Calculated properties

Task: estimate the r²SCAN result for VCr2Pt9 in P4/mmm.
Answer: n(V 3d) per atom summed over filled states 3.7, V 3d-band center vs. E_F (occupied states) -2.30 eV, n(Cr 3d) per atom summed over filled states 4.9, Cr 3d-band center vs. E_F (occupied states) -2.09 eV, n(Pt 5d) per atom summed over filled states 8.9 and Pt 5d-band center vs. E_F (occupied states) -3.76 eV